| compound | symmetry | method | computed lowest direct band gap minus fundamental band gap from the optimally tuned hybrid [eV] |
|---|---|---|---|
| MgGa₂SnN₄ | Pc | an optimally tuned hybrid (PBE-based, with a spin-orbit correction) | 0.00 |
| chalcopyrite AgInSe2 | I-42d | an optimally tuned hybrid (PBE-based, with a spin-orbit correction) | 0.00 |